First-principles data

HfZrLiCuSn4 in Pmm2 by optB86b-vdW => density of states within about 0.2 eV of the Fermi energy 0.494 states/eV per atom
strontium phosphide SrP in C2/m, No. 12 by WC => density of states within about 0.2 eV of the Fermi energy 0.705 states/eV per atom
rutile VO2 in P42/mnm, -0.75% uniaxial strain along [110] by PBEsol => density of states within about 0.2 eV of the Fermi energy 0.502 states/eV per atom, spin polarization near E_F 83.79 %, largest atomic spin magnetic moment 0.869 Bohr magnetons, elastic strain energy 0.790 meV/atom, uniaxial tensile stress (negative in compression) -3.621 GPa
intermetallic InGa₂ in I4/mmm, No. 139, +3% equibiaxial strain in (001), other strain components zero by BEEF-vdW => density of states within about 0.2 eV of the Fermi energy 0.465 states/eV per atom, average Fermi velocity 11.77 10⁵ m/s
TiAu2Ag6 in P-1, on the lattice of MnAu2Ag6 by r²SCAN => density of states within about 0.2 eV of the Fermi energy 0.462 states/eV per atom
intermetallic ZrTaGa₄ in P6/mmm, No. 191, in the unit cell of ZrScGa₄ by r²SCAN => density of states within about 0.2 eV of the Fermi energy 0.689 states/eV per atom
Sc4SbTe3 in Pmm2 by r2SCAN+D3(BJ)-ATM => density of states within about 0.2 eV of the Fermi energy 0.565 states/eV per atom
intermetallic NbAu in P4/mmm, No. 123 by r²SCAN (remark: doubtful: two programs disagree under PBEsol) => density of states within about 0.2 eV of the Fermi energy 0.747 states/eV per atom, average Fermi velocity 5.718 10⁵ m/s
La2CoAg in P2/m by MVS => density of states within about 0.2 eV of the Fermi energy 0.886 states/eV per atom, average Fermi velocity 3.519 10⁵ m/s
intermetallic Fe₅RhPt₂ in I4/mmm, No. 139 by r²SCAN => density of states within about 0.2 eV of the Fermi energy 0.847 states/eV per atom, spin polarization near E_F -60.94 %, largest atomic spin magnetic moment 3.038 Bohr magnetons
intermetallic Pd₅AuBi₄ in Immm, No. 71, in the unit cell of Pd₅AuSn₄ by r²SCAN => density of states within about 0.2 eV of the Fermi energy 0.419 states/eV per atom
intermetallic Mo₂Co₃Ag₂ in R3m, No. 160, in the unit cell of Ti₂Co₃Ag₂ by PBEsol => density of states within about 0.2 eV of the Fermi energy 1.172 states/eV per atom, spin polarization near E_F -28.79 %, largest atomic spin magnetic moment 1.752 Bohr magnetons
cesium rubidium rhodium oxide Cs₂RbRhO₆ in Fm-3m, No. 225, under biaxial strain of +1% in the (001) plane by LDA (remark: doubtful: the average over energy may be far from the value at the Fermi level itself, and can even change the other way) => density of states within about 0.2 eV of the Fermi energy 1.584 states/eV per atom
Ti3Mo5 in Imm2 by r²SCAN => density of states within about 0.2 eV of the Fermi energy 1.089 states/eV per atom
CoMn in P3m1, -2.4% biaxial strain in the (10-10) plane by r2SCAN-L => density of states within about 0.2 eV of the Fermi energy 1.185 states/eV per atom, average Fermi velocity 2.634 10⁵ m/s, spin polarization near E_F -4.38 %, largest atomic spin magnetic moment 1.365 Bohr magnetons
Cs₂RhCl₂Br₄ in I4/mmm, No. 139 by BLYP => density of states within about 0.2 eV of the Fermi energy 1.057 states/eV per atom, spin polarization near E_F -46.26 %, largest atomic spin magnetic moment 0.385 Bohr magnetons